According to GGA-PBEsol, MgSc2GeN4 [I-42m] (remark: without LO-TO splitting) has a highest Γ-point phonon frequency of 685 1/cm.